{"compound": "Hf_In with added H near the a-HfO2/a-In2O3 interface", "system": "d_int = 3.0 Å (in a-In2O3, from interface #1)", "method": "HISS", "remark": "one site in one model; a metastable level in HSE06; the glass itself may hold the carrier; the same calculation in HSE06 missed its lab check", "+3/+2 CTL referenced to the VBM of amorphous In2O3 [eV]": 0.36}